Computed values

According to r2SCAN, Rb3RuOF5 [I4mm, #107] has a minimum Ru–O interatomic distance of 1.77 angstrom, a minimum Ru–F interatomic distance of 1.99 angstrom and a minimum Rb–F interatomic distance of 2.60 angstrom.